DFT results

compound; case; functional; d_NN(Bi–S) at q = 0 [Å]; Δr(Bi) from the lattice site, q = 0 [Å]; d_NN(Bi–S) at q = -1 [Å]; Δr(Bi) from the lattice site, q = -1 [Å]; d_NN(Bi–S) at q = -2 [Å]; Δr(Bi) from the lattice site, q = -2 [Å]
3R-molybdenum disulfide; Bi_Mo center; HSE06; 2.61; 0.04; 2.61; 0.02; 2.64; 0.02